First-principles data

When Ta$_{10}$NbPd (Cmmm) is calculated with r2SCAN, the specific surface energy of the easiest face in its most favourable termination is 1.94 J/m^2, the electron work function for the energetically most favorable surface orientation and termination is 4.16 eV and the palladium share of the lowest-energy facet viewed down the surface normal is 77 %.

We ran r2SCAN on LuB (Cmcm) and found that its average surface energy γ$_{avg}$ of the Wulff particle is 1.36 J/m^2, its relative area of the most exposed facet family in the Wulff construction is 35 %, its equilibrium morphology flatness is 1.69, its equilibrium crystal shape (ECS) elongation is 1.15, its particle sphericity from the Wulff construction is 0.88 and its formation energy ΔE$_f$ for a 5 nm crystallite is -0.276 eV/atom.

When TlReTcO$_8$ (P$\bar{1}$) is calculated with r²SCAN+rVV10, the mean atomic volume is 16 Å^3/atom.

We ran r2SCAN on Sr$_2$Ir$_3$Ga (R$\bar{3}$m) and found that its calculated density is 11.89 g/cc, its energy relative to competing phases is 89 meV/atom, its cohesive energy of the solid is 5.04 eV/atom and its Fermi-level density of states is 0.58 per eV per atom.

We ran r2SCAN on ScIn$_2$GaN$_4$ (Pmn2$_1$) and found that its net magnetization is 0.0 μB/atom.

We ran optB86b-vdW on N2O (Pnma) and found that its mean atomic volume is 16 Å^3/atom.

When Fe3PdB2 (P-1) is calculated with r2SCAN, the formation enthalpy is -0.2 eV/atom.

We ran r2SCAN on FeIr (Pm-3m) and found that its max. atomic moment is 3.35 Bohr magnetons, its saturation magnetisation μ_0M_s is 0.00 T, its abs((N_↑ − N_↓)/(N_↑ + N_↓)) at E$_F$ is 0.00 % and its lowest energy among non-FM spin configurations, referenced to FM is -138 meV per magnetic atom.

We ran r2SCAN on a (001) slab of WO$_3$ (Pbcm) (remark: may be polar) and found that its surface energy γ is 2.0 J/m^2.

When a neutral vacancy on the O sublattice in GdBiO$_3$ (R$\bar{3}$) (O-rich limit) is calculated with r2SCAN, the defect formation energy is 4.5 eV.

When ZnBe$_4$O$_5$ (P2$_1$) is calculated with r2SCAN, the net magnetization is 0.0 μB/atom.

We ran r2SCAN on NaHf12Ru10Bi4 (P4/mmm) and found that its calculated density is 12.29 g/cc, its energy relative to competing phases is 30 meV/atom, its cohesive energy of the solid is 6.21 eV/atom and its Fermi-level density of states is 0.34 per eV per atom.

When AuAs (P4$_2$/mmc) is calculated with r2SCAN, the mean atomic volume is 24 Å^3/atom.

When the (001) surface of Y3Ge4Br (Pmmn) is calculated with r²SCAN+rVV10, the surface energy γ is 0.3 J/m^2.

When CsBaRu$_2$Ir$_2$As$_4$ (P$\bar{4}$m2) is calculated with r2SCAN, the net magnetization is 0.0 μB/atom.

When Ta$_2$Pd (P4/nmm) is calculated with r2SCAN, the net magnetization is 0.0 μB/atom.

When EuAg$_7$Cd$_4$InSn$_3$Te$_{12}$S$_4$ (P1) is calculated with r²SCAN+rVV10, the calculated density is 5.86 g/cc, the energy relative to competing phases is 100 meV/atom and the cohesive energy of the solid is 3.04 eV/atom.

When Ac$_4$Cu$_3$WO$_{12}$ (R$\bar{3}$c) is calculated with r²SCAN+U, the mean atomic volume is 13 Å^3/atom.

We ran r²SCAN+rVV10 on the (0001) surface of MoAs2Te2 (P3m1) and found that its surface energy γ is 0.1 J/m^2.

We ran r²SCAN+U on Sr$_2$GaV$_2$O$_9$ (P2$_1$/m) and found that its net magnetization is 0.0 μB/atom.

We ran r²SCAN+U ΔSCF, scaled to measurement on KLi2Ba2H5Cl2 (I4/mmm) and found that its estimated E$_{abs}$ (Ce³⁺, lowest 4f→5d) is 3.28 eV.

When tetragonal CsAuI$_3$ perovskite is calculated with r²SCAN+rVV10, the formation enthalpy is -0.8 eV/atom.

When OsSbP (Pmn2$_1$) is calculated with r2SCAN, the net magnetization is 0.0 μB/atom.

We ran r2SCAN on Rb$_2$CaCdF$_6$ (P4/nbm) and found that its formation enthalpy is -3.2 eV/atom.

When BaPtBi (P213) is calculated with r2SCAN, the bulk modulus B$_0$ is 50 GPa.

When Ta$_3$Au$_2$N$_2$ (P6$_3$/mmc) is calculated with r2SCAN, the calculated density is 16.65 g/cc, the energy relative to competing phases is 160 meV/atom, the cohesive energy of the solid is 6.39 eV/atom and the Fermi-level density of states is 0.48 per eV per atom.

When a (110) slab of KNH$_2$ (P2$_1$/m) is calculated with r2SCAN, the surface energy γ is 0.1 J/m^2.

When Fe$_4$BeGeB$_2$ (I4/mcm) is calculated with r2SCAN, the calculated density is 7.07 g/cc, the energy relative to competing phases is 66 meV/atom, the cohesive energy of the solid is 4.99 eV/atom and the Fermi-level density of states is 0.23 per eV per atom.

When KBiO3 (R-3c) is calculated with r2SCAN, the modulus of rigidity is 26 GPa and the elastic modulus (E) is 69 GPa.

When Nb$_2$CrB$_2$ (P4/mbm) is calculated with r2SCAN, the calculated bandgap energy is 0.0 eV.

We ran HSE06+D3 on SiPSe (Pnna) and found that its calculated bandgap energy is 2.4 eV.

When LuAlTe$_3$ (Cmc2$_1$) is calculated with HSE06+D3, the calculated bandgap energy is 1.5 eV.